DFT results

Formula	Space group	Case	Functional	Remark	Result	measured
ZnO	Pbca	(001) surface, 8.4 Å film	GGA-PBEsol	-	conduction band minimum below the vacuum level 4.8 eV	ZnO (P63mc): electron affinity 4.5 eV
Y3ScO6	R-3	-	MGGAC	-	calculated largest energy gap near the Fermi level 5.440 eV; calculated E$_{gap}$ (HOMO-LUMO) 5.440 eV	-
orthorhombic Ta$_2$VRu$_5$	Pbam, no. 55	neutral point defect v$_\text{V}$, 32-atom cell, from the pure elements	BEEF-vdW	doubtful: it includes the strain energy of another functional's geometry	ΔE$_f$ 3.0 eV	-
orthorhombic YLuZr$_2$Co$_2$Ni$_2$Al$_2$	Pmm2, no. 25	-	r²SCAN	-	average DOS within approximately ±0.4 eV of the Fermi level 0.858 states/eV per atom; E$_{mix}$ (ref. YZrCoNiAl and LuZrCoNiAl, both Pmm2) -0.778 meV/atom	-
rhombohedral Ta$_2$V$_3$Mo	R-3m, no. 166	neutral point defect Ta$_\text{V}$, 24-atom cell	r2SCAN-L	-	average DOS within approximately ±0.4 eV of the Fermi level 0.705 states/eV per atom	-
monoclinic HfPt$_4$S$_4$Se$_6$	C2/m, no. 12	isolated sheet, 1 layer	rVV10	-	cleavage energy E$_{cl}$ 0.5 J m⁻²	-
trigonal TiPtSe$_3$Te	P3m1, no. 156	-	r2SCAN+D3(BJ)	-	average DOS within approximately ±0.4 eV of the Fermi level 0.416 states/eV per atom	-
BaBi2O6	P-31m	-	GGA-PBEsol	-	elastic stiffness constant C$_{33}$ 79.62 GPa; elastic stiffness constant C$_{44}$ 29.36 GPa; Poisson's ratio (Voigt–Reuss–Hill average) 0.319; polycrystalline longitudinal sound velocity 4.084 km/s; S-wave velocity of the polycrystalline material 2.105 km/s; Θ$_D$ (elastic) 271.3 K	-
tetragonal KBe$_4$As$_3$	P4/mmm, no. 123	neutral point defect V$_\text{As}$ (8-fold site), 32-atom cell	r²SCAN	doubtful	total spin magnetic moment of the cell 1 Bohr magnetons	-
orthorhombic Y$_2$CuTe	Cmcm, no. 63	-	TASK	-	average DOS within approximately ±0.2 eV of the Fermi level 0.458 states/eV per atom	-
monoclinic Co$_2$Ni$_2$GeSi$_3$	Pm, no. 6	-	HISS	-	average DOS within approximately ±0.4 eV of the Fermi level 0.177 states/eV per atom	-
trigonal Sn$_3$Sb$_2$Se$_6$	P-31m, no. 162	-	r²SCAN	-	average DOS within approximately ±0.4 eV of the Fermi level 0.139 states/eV per atom	-
cubic TiCu$_5$	F-43m, no. 216	neutral point defect V$_\text{Ti}$, 24-atom cell, Cu-rich	SevenNet-0 (machine-learned potential)	-	ΔE$_f$ 1.6 eV	-
monoclinic HfS$_2$Cl$_2$	C2/m, no. 12	isolated sheet, 1 layer	rev-vdW-DF2	-	conduction band minimum below the vacuum level 4.4 eV	-
rhombohedral Y$_2$Ga$_2$Se	R-3m, no. 166	(11-20) surface, 6.1 Å film	DFT-LDA	-	average DOS within approximately ±0.2 eV of the Fermi level 0.685 states/eV per atom	-
HfZr3Ta2W2Si4	Pm	-	r²SCAN	-	ΔH$_f$ -0.8 eV/atom	-
NiAu2	C2/m	(001) surface, 20.1 Å film	DFT-LDA	-	average DOS within approximately ±0.2 eV of the Fermi level 0.906 states/eV per atom; spin polarization near the Fermi level -37.43 %; largest atomic spin magnetic moment 0.286 Bohr magnetons	-
Sc$_2$RuIr	-	thin (110)-oriented layer, about 9 Å thick, with Co for the outermost Ir	HSE	-	calculated E$_g$ 0.0 eV	-
tetragonal NbPt$_3$	I4/mmm, no. 139	neutral point defect V$_\text{Nb}$, 36-atom cell	GGA-PBEsol	-	average DOS within approximately ±0.4 eV of the Fermi level 0.654 states/eV per atom	-
monoclinic Sn$_3$Ge$_4$	C2/m, no. 12	(100) surface, 14.1 Å film, hydrogen-capped	r²SCAN	-	excess energy per unit surface area vs. the bulk and free H$_2$ molecules 0.411 J m⁻²	-
rhombohedral NaSr$_2$TlCl$_6$	R3, no. 146	point defect Ag$_\text{Sr}$ (site 2 of 2), 1 in 8	r²SCAN	-	calculated largest energy gap near the Fermi level 4.539 eV; calculated E$_{gap}$ (HOMO-LUMO) 0.000 eV	-
monoclinic HfSn$_3$S$_5$Se$_3$	Pm, no. 6	isolated sheet, 2 layers	HSE06+D3	doubtful	VBM depth below vacuum 6.6 eV	-
tetragonal Rb$_2$PdBr$_4$Cl$_2$	I4/mmm, no. 139	-	PET-OMAD-S (machine-learned potential)	-	ΔH$_f$ -1.2 eV/atom	-
V3MnRe2Co3Pt3	P-1	-	GGA-PBEsol	doubtful: it relaxed to a cell whose proportions differ from the given one's by over 8%	E$_{mix}$ (ref. VMnCoPt and VReCoPt, both Pmmm) 8.220 meV/atom; Poisson's ratio (Voigt–Reuss–Hill average) 0.255; polycrystalline longitudinal sound velocity 5.729 km/s; S-wave velocity of the polycrystalline material 3.287 km/s; Θ$_D$ (elastic) 465.6 K	-